{"compound": "TaNbAl6", "space_group": "Cmmm", "method": "GGA-PBE", "transverse sound velocity vt of the polycrystalline aggregate [km s⁻¹]": 4.300, "Debye temperature from elastic wave velocities [K]": 560.3}
{"compound": "hexagonal diamond Si", "space_group": "P63/mmc", "system": "+3% isotropic strain within the (0001) plane", "method": "GGA-PBEsol", "transverse sound velocity vt of the polycrystalline aggregate [km s⁻¹]": 5.135, "Debye temperature from elastic wave velocities [K]": 610.9, "measured": "unstrained Si (Fd-3m): transverse speed of sound = 5.34 km/s, Debye temperature = 645 K (single crystal, 280 K)"}
{"compound": "trigonal AlGaN2", "space_group": "P3m1", "method": "GGA-PBEsol", "transverse sound velocity vt of the polycrystalline aggregate [km s⁻¹]": 4.871, "Debye temperature from elastic wave velocities [K]": 726.3}
{"compound": "cubic KCs3Br4", "space_group": "Pm-3m", "method": "PET-OMAD-S (machine-learned potential)", "transverse sound velocity vt of the polycrystalline aggregate [km s⁻¹]": 1.293, "Debye temperature from elastic wave velocities [K]": 121.5}
{"compound": "SnSi3", "space_group": "P-4m2", "method": "GGA-PBEsol", "transverse sound velocity vt of the polycrystalline aggregate [km s⁻¹]": 3.560, "Debye temperature from elastic wave velocities [K]": 412.2}
{"compound": "cubic K4H3I", "space_group": "Pm-3m", "method": "GGA-PBEsol", "transverse sound velocity vt of the polycrystalline aggregate [km s⁻¹]": 2.081, "Debye temperature from elastic wave velocities [K]": 217.0}
{"compound": "tetragonal Al4AsSb3", "space_group": "P-4m2", "method": "GGA-PBEsol", "transverse sound velocity vt of the polycrystalline aggregate [km s⁻¹]": 2.728, "Debye temperature from elastic wave velocities [K]": 299.1}
{"compound": "tetragonal Sr2H2BrCl", "space_group": "P4mm", "method": "GGA-PBEsol", "transverse sound velocity vt of the polycrystalline aggregate [km s⁻¹]": 2.367, "Debye temperature from elastic wave velocities [K]": 288.8}
{"compound": "tetragonal Na2IBr", "space_group": "P4/mmm", "method": "PET-OMAD-S (machine-learned potential)", "transverse sound velocity vt of the polycrystalline aggregate [km s⁻¹]": 1.697, "Debye temperature from elastic wave velocities [K]": 181.4}
{"compound": "tetragonal PbPd2La", "space_group": "P4/mmm", "method": "DFT-LDA", "transverse sound velocity vt of the polycrystalline aggregate [km s⁻¹]": 1.350, "Debye temperature from elastic wave velocities [K]": 165.5}
{"compound": "w-BN", "space_group": "P63mc", "method": "GGA-PBE", "transverse sound velocity vt of the polycrystalline aggregate [km s⁻¹]": 10.54, "Debye temperature from elastic wave velocities [K]": 1893, "measured": "transverse speed of sound = 11450 m/s (wurtzite, orientational average, inelastic X-ray scattering), Debye temperature = 1400 K (wurtzite, 300 K)"}
{"compound": "tetragonal In4P3As", "space_group": "I-42m", "method": "DFT-LDA", "transverse sound velocity vt of the polycrystalline aggregate [km s⁻¹]": 2.530, "Debye temperature from elastic wave velocities [K]": 286.5}
{"compound": "CaPb3S4", "space_group": "Pm-3m", "method": "GGA-PBEsol", "transverse sound velocity vt of the polycrystalline aggregate [km s⁻¹]": 2.242, "Debye temperature from elastic wave velocities [K]": 254.0}
{"compound": "cubic Pb3SnTe4", "space_group": "Pm-3m", "method": "WC", "transverse sound velocity vt of the polycrystalline aggregate [km s⁻¹]": 1.922, "Debye temperature from elastic wave velocities [K]": 197.4}
{"compound": "tetragonal Al3GaN4", "space_group": "P-4m2", "system": "+2% [001] uniaxial strain", "method": "GGA-PBEsol", "transverse sound velocity vt of the polycrystalline aggregate [km s⁻¹]": 5.366, "Debye temperature from elastic wave velocities [K]": 803.5}
{"compound": "YAg", "space_group": "R-3m", "method": "GGA-PBEsol", "transverse sound velocity vt of the polycrystalline aggregate [km s⁻¹]": 2.117, "Debye temperature from elastic wave velocities [K]": 248.2}
{"compound": "MgZn3S4", "space_group": "P-43m", "method": "PET-OMAD-S (machine-learned potential)", "transverse sound velocity vt of the polycrystalline aggregate [km s⁻¹]": 2.779, "Debye temperature from elastic wave velocities [K]": 341.4}
{"compound": "cubic TiTa3C4", "space_group": "Pm-3m", "method": "PET-OMAD-S (machine-learned potential)", "transverse sound velocity vt of the polycrystalline aggregate [km s⁻¹]": 3.652, "Debye temperature from elastic wave velocities [K]": 548.6}
{"compound": "tetragonal LaCa", "space_group": "P4/mmm", "method": "GGA-PBEsol", "transverse sound velocity vt of the polycrystalline aggregate [km s⁻¹]": 1.724, "Debye temperature from elastic wave velocities [K]": 171.7}
{"compound": "orthorhombic Pt2Mo", "space_group": "Immm", "method": "GGA-PBEsol", "transverse sound velocity vt of the polycrystalline aggregate [km s⁻¹]": 2.938, "Debye temperature from elastic wave velocities [K]": 396.5}
{"compound": "rhombohedral CdMgGe2O6", "space_group": "R3", "method": "PET-OMAD-S (machine-learned potential)", "transverse sound velocity vt of the polycrystalline aggregate [km s⁻¹]": 3.508, "Debye temperature from elastic wave velocities [K]": 532.4}
{"compound": "NiAs-type MgSe", "method": "GGA-PBEsol", "transverse sound velocity vt of the polycrystalline aggregate [km s⁻¹]": 2.889, "Debye temperature from elastic wave velocities [K]": 350.8}
{"compound": "cubic Zn4SeO3", "space_group": "P-43m", "method": "GGA-PBEsol", "transverse sound velocity vt of the polycrystalline aggregate [km s⁻¹]": 2.419, "Debye temperature from elastic wave velocities [K]": 336.4}